Calculations on ferroelectric orthorhombic (Pca2_1) Hf0.5Zr0.5O2(111) sandwiched between short-circuited Pt(111) electrodes (6 cation planes thick, ordered alloy, fcc Pt strained to fit the film, abrupt single-domain model, polarization counted from cubic fluorite, with 1 O removed for each outermost cation at its top interface, polarized away from the top interface) with PBEsol with a finer k-mesh on r2SCAN+rVV10 geometries (remark: not checked against measurements; an electrode reconstructed in the reference capacitor; includes any change in the interface's reconstruction) yield an uncorrected oxygen removal energy at the stoichiometric interface with respect to O2 at 0 K of 2.79 eV per O removed.
Calculations on ferroelectric orthorhombic (Pca2_1) Hf0.5Zr0.5O2(111) sandwiched between short-circuited Ir(111) electrodes (6 cation planes thick, ordered alloy, fcc Ir strained to fit the film, abrupt single-domain model, polarization counted from cubic fluorite, with 1/2 O removed for each outermost cation at its top interface, polarized away from the top interface) with LDA on r2SCAN+rVV10 geometries (remark: not checked against measurements; includes any change in the interface's reconstruction) yield an uncorrected oxygen removal energy at the stoichiometric interface with respect to O2 at 0 K of 3.29 eV per O removed.
With LDA on r2SCAN+rVV10 geometries, we obtain for the CoSi2(001)/Pca2_1-Hf0.5Zr0.5O2(001)/CoSi2(001) junction in short circuit with Si termination of both electrodes (8 cation planes thick, ordered alloy, fluorite-type CoSi2 strained to fit the film, abrupt single-domain model, polarization counted from cubic fluorite, with 1/2 O removed for each outermost cation at its top interface, polarized toward the top interface) (remark: not checked against measurements; the electrode is strained by up to 5.1%; includes any change in the interface's reconstruction) an uncorrected oxygen removal energy at the stoichiometric interface with respect to O2 at 0 K of 5.02 eV per O removed.